PBEsol ΔSCF on r2SCAN+rVV10 geometries run on non-crystalline InGaZnO4 carrying 6.9 OH per nm² of surface, C atom (in C6H17N2OZr; bonded to 3 H and N; one of 2 alike) of the adsorbed product of the step O-Zr(NEtMe)3* + H2O → O-Zr(NEtMe)2(OH)* + HNEtMe (earlier: Zr(NEtMe)4 binds at O-H and loses NEtMe as HNEtMe), θ = 0.86 nm⁻² (remark: not checked against measurements; one small patch, and a learned potential made the glass; the surface is metastable, as it has a lower form; the product may have lower forms) finished: shift in C 1s binding energy from C bonded to 3 H and N in gas-phase Zr(NEtMe)4 (mean over 4 atoms) = -0.38 eV
HSE06 ΔSCF on r2SCAN+rVV10 geometries run on bare monoclinic HfO2(001), surface Hf atom (bonded to 5 O, and to 2 F of the adsorbate; 0.9 Å below the adsorbate-free surface's top heavy atom) beside intact adsorbed MoF6, coverage 0.95 per nm² (remark: its lab check passed, but had no case like this; the surface is metastable, as it has a lower form; partly dissociated, with a bond stretched by over 18%; its calibration, in a metal, may not carry over; at best metastable, as a reacted form is lower; a bond of the surface opens; less sure for a transition metal in a compound) finished: Hf 4f7/2 BE (vs. E_vac of the adsorbate-free surface, one-point calibration to experiment) = 22.67 eV
HSE06 (partly with r2SCAN force constants) + T-matrix and Boltzmann transport run on cubic BN, La_B, q = +2, n_def = 1 × 10²⁰ cm⁻³, no scattering by free carriers (remark: the same calculation in r2SCAN missed its lab check on dopants that give free carriers; the defect's scattering is probably a little low; from a small supercell, whose images affect the defect strongly) finished: relative decrease in lattice thermal conductivity κL at 300 K = 71 %, additional thermal resistivity at 300 K = 2.7 m K/kW
dielectric-dependent range-separated hybrid r2SCAN run on C on Sb's site in free-standing monolayer antimonene (buckled honeycomb) (remark: a charge is only barely stable; such values missed their lab check) finished: (+/0) level relative to the valence band maximum = 0.13 eV, (+/0) level's depth below the conduction band minimum = 2.39 eV, absolute (+1/0) transition level (vacuum level = 0) = -5.50 eV
harmonic transition-state theory on RPBE//rev-vdW-DF2 run on reaction HCOOH* → HCO* + OH* on Mo(110) precovered with 2.3 acac per nm², 1.75 nm² cell, acac: acetylacetonate (remark: the layer has a lower arrangement that the search missed; any barrier to entering the layer is left out) finished: log10 of the unblocked reaction probability per gas-surface encounter at 300 °C (no blocking by the layer) = -12.0
r2SCAN with HSE06 band edges run on ordered ZnSe0.25S0.75 (P-43m, no. 215), Pb_Zn, chemically ordered alloy, growth conditions giving the lowest formation energy, Δμ(Pb) = 0 eV, Δμ(Zn) = -0.36 eV with respect to elemental Pb and Zn (remark: not checked against measurements) finished: formation energy (charge +2, Fermi level at VBM) = 0.17 eV, formation energy (charge +1, Fermi level at VBM) = 0.66 eV, formation energy (charge 0, Fermi level at VBM) = 1.67 eV, formation energy (charge -1, Fermi level at VBM) = 5.16 eV, formation energy (charge -2, Fermi level at VBM) = 8.56 eV, defect formation enthalpy with the Fermi energy at midgap = 1.67 eV
transition-state theory on HSE06-D3(BJ)//r2SCAN+rVV10 with a CCSD(T) cluster correction run on (2×1) Si(100) with one iodine atom chemisorbed on each atom of the surface dimers, etch step (*Si)2(*SiI)SiI + NH3(g) → (*Si)2(*SiI)Si(NH2) + HI(g) (NH3 replacing I), 1.18 nm² surface cell (remark: r2SCAN+rVV10 missed its lab check on barriers; a higher saddle may lie on the way; includes the strain of a crowded layer) finished: base-10 logarithm of the reaction rate in s⁻¹ per unoccupied site, starting from the gaseous reactant at 1 Torr and 25 °C = -11.3, base-10 logarithm of the reaction rate in s⁻¹ per unoccupied site, starting from the gaseous reactant at 1 Torr and 250 °C = -5.7, base-10 logarithm of the reaction rate in s⁻¹ per unoccupied site, starting from the gaseous reactant at 1 Torr and 600 °C = -2.7, log10 k (k in s⁻¹, reaction from the adsorbed state, 25 °C) = -5.0
r2SCAN+rVV10 run on amorphous CaMgSi2O6 network, reaction Si-O + HF → Si-F + H-O of one molecule with one Si-O bond, after reaction at a typical 1.65 Å bond between the Si under attack (4 O neighbors) and the leaving O (2 Si neighbors, bond angle 121°) (remark: a learned potential made the glass; other bonds change too) finished: r(Si_attacked–O_leaving) = 3.42 angstrom, distance from the molecule-derived F to the attacked Si site = 1.67 angstrom, separation between the incoming molecule's F and the transferred H = 1.56 angstrom, distance between the leaving-group oxygen and the transferring hydrogen = 0.97 angstrom